Simulation summary

formula; space group; system; theory; remark; site preference energy (by which it's more stable than O off-centre on a vacant Si site, in the Si-rich limit) [eV]
nickel monosilicide; No. 62; single O atom in the nickel vacancy (V_Ni), shifted away from the vacancy centre,, MnP-type, supercell with 96 lattice sites; r2SCAN; not checked against measurements; 1.65